DFT results

HgMoO4 (space group C2/c, monoclinic), temperature: 300, mass of: Hg, mass: 45.0
functional: Boltzmann equation in r2SCAN, with Hg's mass set to 45
relative coherence contribution to the lattice thermal conductivity at room temperature (BTE, r2SCAN, one element's mass changed): 7.59 %
Γ_4ph/Γ_total of heat-carrying phonons at room temperature (r2SCAN, BTE, mass of one element changed): 13.3 %
mean free path above which phonons carry half of the heat at room temperature (Boltzmann transport equation, r²SCAN, altered mass for one element): 15.7 nm
a-axis lattice thermal conductivity κ_lat at room temperature with mass substitution on one element (r2SCAN, phonon BTE): 5.77 W m⁻¹ K⁻¹
r2SCAN lattice thermal conductivity κ_lat in the b direction at room temperature from the Boltzmann transport equation with one element's mass altered: 1.89 W m⁻¹ K⁻¹
κL along c at room temperature (r2SCAN BTE, mass of one atomic species changed): 4.63 W m⁻¹ K⁻¹